r2SCAN+D4 predicts that orthorhombic AcAsTe (space group Pnma) has a net magnetic moment of 0.0 μB per atom.